Computed values

Compound & Space group & Method & Hole effective mass (harmonic mean over directions) [m_0] & G_VRH [GPa] & Young's modulus (Voigt–Reuss–Hill average) [GPa] & Elastic constant C11 [GPa] & Elastic constant C12 [GPa] & Elastic constant C13 [GPa] \\
\hline
LiNdSe2 & R-3m & r²SCAN & 0.729 & 19.51 & 50.12 & 74.27 & 16.91 & 27.36 \\